Al$_{4}$Li$_{2}$TaTi (P4/mmm); DFT-r2SCAN; mass per unit volume 4.76 g cm⁻³; energy relative to competing phases 58 meV/atom; cohesive energy 4.03 eV/atom; total density of states (TDOS) at E$_{F}$ 0.22 per eV per atom
Al$_{7}$Co$_{8}$ (P4/m), (123) face; RPBE; RPBE adsorption energy of H -0.65 eV; RPBE adsorption energy of N -0.58 eV; ΔE_H* − ΔE_N* (RPBE) -0.08 eV
Ge$_{2}$Pt (P2$_{1}$/c), isolated P solute atom; DFT-r2SCAN; enthalpy of solution of P -0.43 eV; ΔH$_{sol}$(P) at saturation 0.25 eV; ΔV$_{rel}$(P) -4.1 Å^3; enthalpy of solution at saturation relative to that from the pure element 0.68 eV
Ag2HgSnTe4 (I-4); r²SCAN+rVV10; equilibrium crystal shape (ECS) elongation 1.1; Wulff shape flatness 1; largest {hkl} Wulff area fraction 67 %; weighted surface energy of the Wulff shape 0.37 J/m²; energy of formation for a particle 5 nanometres in size -0.045 eV/atom; Wulff crystal sphericity 0.93
SiTi$_{3}$ (Cmcm), spin-paired calculation; DFT-r2SCAN; mean atomic volume 15.5 Å3/atom
SbAsOSeS (P21/c); r²SCAN+D4; ΔH$_{f}$ -0.55 eV/atom
AsOsSe (P2$_{1}$/c), (11$\bar{1}$) face; r²SCAN+rVV10; γ$_{surf}$ 1.65 J/m²
Al$_{3}$Co$_{2}$GaRu$_{2}$ (P4/nmm); DFT-r2SCAN; bulk modulus B$_{0}$ 210 GPa
Sn3GeO8 (Cmmm); DFT-r2SCAN; mass per unit volume 6.78 g cm⁻³; energy relative to competing phases 30 meV/atom; cohesive energy 4.86 eV/atom
CsPdRh2Te6 (P-31m); DFT-r2SCAN; net magnetization 0.00 μB per atom
CoCrO$_{4}$Sc (P4$_{1}$22), (210) face; DFT-r2SCAN (remark: may be polar); γ$_{surf}$ 1.70 J/m²
CeMgV2O8 (C2/m), (10-1) surface plane; DFT-r2SCAN; E$_{vac}$ − E$_{VBM}$ 7.85 eV